Simulation summary

[r²SCAN + harmonic transition-state theory] TiAl3 (I4/mmm), N migration by the interstitial mechanism, in the fastest direction, within the (001) plane, under 1 bar each of NH3 and H2, as if the solution stayed dilute and no compound formed (remark: not checked against measurements; beyond the dilute limit, so only a formal value): log10 permeability in atoms/(m·s) at 100 °C = 7.4, log10 permeability in atoms/(m·s) at 400 °C = 14.7, log10 permeability in atoms/(m·s) at 800 °C = 18.3
[PBEsol + harmonic transition-state theory on rescaled r²SCAN geometries and vibrations] nickel monosilicide (NiSi) (Pnma, #62), interstitial F diffusion, on the way F takes a site of Si and pushes that atom out, in the fastest direction, along [010], under 1 bar each of HF and H2, as if the solution stayed dilute and no compound formed (remark: not checked against measurements): log10 permeability in atoms/(m·s) at 100 °C = -37.4, log10 permeability in atoms/(m·s) at 400 °C = -12.8, log10 permeability in atoms/(m·s) at 800 °C = -1.3
[r²SCAN + harmonic transition-state theory] TiN (Fm-3m), H migration by the interstitial mechanism, no tunneling, under 1 bar of H2, as if the solution stayed dilute and no compound formed (remark: not checked against measurements): log10 permeability in atoms/(m·s) at 100 °C = -19.7, log10 permeability in atoms/(m·s) at 400 °C = -2.4, log10 permeability in atoms/(m·s) at 800 °C = 5.7
[PBEsol + harmonic transition-state theory on rescaled r²SCAN geometries and vibrations] Ti2N (P42/mnm), F migration by the interstitial mechanism, in the fastest direction, along [001], under 1 bar each of HF and H2, as if the solution stayed dilute and no compound formed (remark: not checked against measurements): log10 permeability in atoms/(m·s) at 100 °C = 12.0, log10 permeability in atoms/(m·s) at 400 °C = 14.3, log10 permeability in atoms/(m·s) at 800 °C = 15.5
[PBEsol + harmonic transition-state theory on rescaled r²SCAN geometries and vibrations] NiAl (Pm-3m), Cl migration by the interstitial mechanism, under 1 bar each of HCl and H2, as if the solution stayed dilute and no compound formed (remark: not checked against measurements; the small cell strains the interstitial, raising its energy; the small cell strains the saddle, raising its energy): log10 permeability in atoms/(m·s) at 100 °C = -68.8, log10 permeability in atoms/(m·s) at 400 °C = -30.4, log10 permeability in atoms/(m·s) at 800 °C = -12.5
[r²SCAN+rVV10 + harmonic transition-state theory on rescaled r²SCAN geometries and vibrations] tungsten (W) (Im-3m, #229), interstitial H diffusion, no tunneling, under 1 bar of H2, as if the solution stayed dilute and no compound formed (remark: the same calculation in r2SCAN missed its lab check on activation energies): log10 permeability in atoms/(m·s) at 100 °C = 3.0, log10 permeability in atoms/(m·s) at 400 °C = 10.2, log10 permeability in atoms/(m·s) at 800 °C = 13.6
[r²SCAN+rVV10 + harmonic transition-state theory on rescaled r²SCAN geometries and vibrations] Ta2N (P-31m), H migration by the interstitial mechanism, no tunneling, in the fastest direction, within the (001) plane, under 1 bar of H2, as if the solution stayed dilute and no compound formed (remark: not checked against measurements; reaching this path from the most stable site may cost more): log10 permeability in atoms/(m·s) at 100 °C = 8.5, log10 permeability in atoms/(m·s) at 400 °C = 13.1, log10 permeability in atoms/(m·s) at 800 °C = 15.2
[r²SCAN+rVV10 + harmonic transition-state theory on rescaled r²SCAN geometries and vibrations] aluminum (Al) (Fm-3m, #225), interstitial N diffusion, under 1 bar each of NH3 and H2, as if the solution stayed dilute and no compound formed (remark: the same calculation in r2SCAN missed its lab check on diffusivities; beyond the dilute limit, so only a formal value): log10 permeability in atoms/(m·s) at 100 °C = 13.5, log10 permeability in atoms/(m·s) at 400 °C = 18.3, log10 permeability in atoms/(m·s) at 800 °C = 20.8
[r²SCAN + harmonic transition-state theory] TiAlN2 (I4_1/amd, #141), interstitial F diffusion, at rest F takes a site of N and pushes that atom out, in the fastest direction, along [001], under 1 bar of F2, as if the solution stayed dilute and no compound formed (remark: not checked against measurements; reaching this path from the most stable site may cost more): log10 permeability in atoms/(m·s) at 100 °C = -20.4, log10 permeability in atoms/(m·s) at 400 °C = -3.3, log10 permeability in atoms/(m·s) at 800 °C = 4.6
[PBEsol + harmonic transition-state theory on rescaled r²SCAN geometries and vibrations] OsAl (Pm-3m), F migration by the interstitial mechanism, under 1 bar each of HF and H2, as if the solution stayed dilute and no compound formed (remark: not checked against measurements): log10 permeability in atoms/(m·s) at 100 °C = -43.4, log10 permeability in atoms/(m·s) at 400 °C = -16.1, log10 permeability in atoms/(m·s) at 800 °C = -3.3
[r²SCAN+rVV10 + harmonic transition-state theory on rescaled r²SCAN geometries and vibrations] Ta (Im-3m), Cl migration by the interstitial mechanism, under 1 bar each of HCl and H2, as if the solution stayed dilute and no compound formed (remark: not checked against measurements): log10 permeability in atoms/(m·s) at 100 °C = -28.7, log10 permeability in atoms/(m·s) at 400 °C = -8.3, log10 permeability in atoms/(m·s) at 800 °C = 1.2
[r²SCAN + harmonic transition-state theory] ZrN (Fm-3m), C migration by the interstitial mechanism, at rest C takes a site of N and pushes that atom out, under 1 bar each of CH4 and H2, as if the solution stayed dilute and no compound formed (remark: not checked against measurements): log10 permeability in atoms/(m·s) at 100 °C = -68.5, log10 permeability in atoms/(m·s) at 400 °C = -25.5, log10 permeability in atoms/(m·s) at 800 °C = -5.4